rhombohedral WAl<sub>6</sub>La<sub>4</sub>Sr<sub>4</sub>SiO<sub>24</sub> in R3, #146 | DFT-r2SCAN | heat of formation -3.35 eV per atom
rhombohedral Pt<sub>3</sub>PbO<sub>7</sub> in R-3, #148 | DFT-r2SCAN | heat of formation -0.72 eV per atom